First-principles data

NiRu3Sb8 [#10] by r2SCAN → net moment 0.05 μB per atom
FeNi6Sb [#123] by r2SCAN → resistivity times mean free path along worst axis 51.6 ×10⁻¹⁶ Ω m²
Ba2HfRuO6 [#225] by r2SCAN → sizes of spin moments (with spin-orbit coupling, Ru) 1.13 μB, net spin moment (with spin-orbit coupling) 1.99 μB per formula unit
K6Hg2O [Fm-3m] by r2SCAN → states at the Fermi level 0.59 per eV per atom
LaRhAs2 [#166] by r2SCAN → interband ε2 (3 eV) 12, interband ε2 (5 eV) 8.8
ZnInGa [#12] by r2SCAN → interband ε2 (3 eV) 8.9, interband ε2 (5 eV) 1.6
Cr2CoIr8 [C2/m] by r2SCAN → states at Fermi level with spin-orbit coupling 0.73 per eV per atom, cohesive energy with spin-orbit coupling 5.82 eV/atom
GdAg3P2S8 [C2/c] by r2SCAN → mean Bader basin volume (Ag) 20.3 Å³, mean Bader basin volume (Gd) 16.6 Å³, mean Bader basin volume (P) 10.2 Å³, mean Bader basin volume (S) 27.0 Å³